Calculations on Ba<sub>3</sub>Tm<sub>2</sub>O<sub>6</sub> (R-3m) with r2SCAN yield an energy of formation of -3.02 eV/atom.

With r2SCAN, we obtain for MoMnP (P-62m) a largest atomic moment of 2.52 μB, a magnetisation of 0.00 T, a size of the spin polarisation at Fermi level of 0.0 % and a lead of parallel spins over the best other order of -112 meV per magnetic atom.

Calculations on Ta<sub>2</sub>CTe<sub>2</sub> (P-3m1) with r²SCAN+rVV10 yield a density of 10.59 g/cm³, an energy above competing phases of -6 meV/atom, a cohesive energy of 6.44 eV/atom and a states at Fermi level of 0.17 per eV per atom.

Calculations on Hf<sub>3</sub>CoOs<sub>3</sub>Si<sub>2</sub> (P-62m) with r2SCAN yield a net moment of 0.00 μB/atom.

With r²SCAN+rVV10, we obtain for nickel(II) perrhenate (C2/m) a magnetisation of 0.15 T and a lead of parallel spins over the best other order of 3 meV per magnetic atom.

Calculations on Fe<sub>2</sub>VO<sub>5</sub> (C2/c) with r²SCAN+U yield an energy of formation of -1.94 eV/atom.

Calculations on KAl2H7 (P-1) with r2SCAN yield an energy above competing phases of 7 meV/atom.

With r2SCAN, we obtain for EuPt5 (P6/mmm) a density of 16.94 g/cm³, a cohesive energy of 5.76 eV/atom and a states at Fermi level of 1.10 per eV per atom.